Computed values

When GaAl5P3Bi3 in Pmm2, #25 is calculated with LDA (remark: doubtful: it includes the strain energy of another functional's geometry), the heat of formation is -0.19 eV per atom. When Cu3RbSSe in P3m1, #156 is calculated with LDA, the heat of formation is -0.44 eV per atom. We ran PET-MAD-S 1.6+D3(BJ) (machine-learned potential) on CdMgSi2As4 in I-4, #82 and found that its heat of formation is -0.30 eV per atom. We ran r2SCAN+SOC on ordered Hg0.25Zn0.75Te in P3m1, #156 (remark: doubtful: it includes the strain energy of another functional's geometry) and found that its heat of formation is -0.45 eV per atom. We ran r2SCAN on SnPb2GeP4 in I-4, #82 and found that its heat of formation is 0.09 eV per atom. We ran rev-vdW-DF2 on Ga2ZnPt2 in P-3m1, #164 and found that its heat of formation is -0.54 eV per atom. When VZr5N6 in P-3m1, #164 is calculated with LDA (remark: not the ground state; doubtful: it includes the strain energy of another functional's geometry), the heat of formation is -2.01 eV per atom. We ran PBEsol on zircon VGdO4 and found that its heat of formation is -3.07 eV per atom. We ran PBEsol on SrBaGe in F-43m, #216 and found that its heat of formation is -0.48 eV per atom. We ran r2SCAN+rVV10 on Al3Co4Si in Im-3m, #229 and found that its heat of formation is -0.54 eV per atom. When SnTa5 in Cmmm, #65 is calculated with MACE-MPA-0 (machine-learned potential), the heat of formation is -0.01 eV per atom. When In2BaS2Se2 in Cccm, #66 is calculated with r2SCAN, the heat of formation is -1.30 eV per atom. We ran TPSS on Pb3As4 in P-43m, #215 (remark: doubtful: it includes the strain energy of another functional's geometry) and found that its heat of formation is 0.25 eV per atom. When Pd8V3Nb in C2/m, #12 is calculated with PBEsol, the heat of formation is -0.34 eV per atom. When InCuSb in Fmmm, #69 is calculated with vdW-DF-C09, the heat of formation is 0.12 eV per atom. When ZrCaB4 in P6/mmm, #191 is calculated with HSE06, the heat of formation is -0.61 eV per atom. We ran MACE-MPA-0 (machine-learned potential) on LaAcK2S4 in P2/m, #10 and found that its heat of formation is -1.91 eV per atom. When GaYCO in P6_3mc, #186 is calculated with r2SCAN, the heat of formation is -1.55 eV per atom. We ran LDA on Mg2PbSiPAs3 in P1 (remark: doubtful: it includes the strain energy of another functional's geometry) and found that its heat of formation is -0.22 eV per atom. When Hg3Te2F2 in I2_13, #199 is calculated with PBEsol, the heat of formation is -0.71 eV per atom. We ran vdW-DF-C09 on PbCs2F6 in P-3m1, #164 and found that its heat of formation is -2.74 eV per atom. When Bi2MgTe4 in R-3m, #166 is calculated with LDA (remark: doubtful: it includes the strain energy of another functional's geometry), the heat of formation is -0.38 eV per atom. When BiSF in P3m1, #156 is calculated with SevenNet-l3i5+D3(BJ) (machine-learned potential), the heat of formation is -1.32 eV per atom. We ran LDA on KNaMg2As2 in P4mm and found that its heat of formation is -0.68 eV per atom.